compound & space group & case & functional & remark & result \\
\hline
hexagonal Hf4SnC2Bi & P-6m2 & neutral Bi antisite on the Hf site (site 1 of 2), 32-atom cell & MS-B86bl & - & electronic density of states near the Fermi level (within about 0.4 eV) 0.392 states/eV per atom \\
L21 SnNi2Hf & - & substitutional Ta impurity at the Hf site, 1 in 8 & MS0 & - & electronic density of states near the Fermi level (within about 0.4 eV) 0.462 states/eV per atom \\
orthorhombic InCa5Si2 & Fmmm & - & MGGAC & doubtful: the average over energy may be far from the value at the Fermi level itself, and can even change the other way & electronic density of states near the Fermi level (within about 0.4 eV) 0.549 states/eV per atom \\
CaPdPtAu4 & I-4m2 & - & r2SCAN-L & - & electronic density of states near the Fermi level (within about 0.4 eV) 0.400 states/eV per atom; energy relative to the composition-weighted average of CaPd2Au4 and CaPt2Au4 in their I4/mmm forms -1.247 meV/atom \\
tetragonal Ni4YAs2 & P4_2/mnm & neutral Ni antisite on the As site, 28-atom cell & PBEsol & - & electronic density of states near the Fermi level (within about 0.4 eV) 0.840 states/eV per atom \\
tetragonal SnAg3 & I4/mmm & neutral Ag vacancy defect (site 2 of 2), 32-atom cell & r2SCAN & doubtful & electronic density of states near the Fermi level (within about 0.4 eV) 0.262 states/eV per atom \\
Ta3Mn & Pm-3n & W substituting for Ta, 1 in 24 & HSE06 & - & electronic density of states near the Fermi level (within about 0.4 eV) 0.754 states/eV per atom \\
monoclinic ordered In0.6Al0.4As & C2/m & neutral In vacancy defect (site 2 of 2), 30-atom cell & BEEF-vdW & - & electronic density of states near the Fermi level (within about 0.4 eV) 0.510 states/eV per atom \\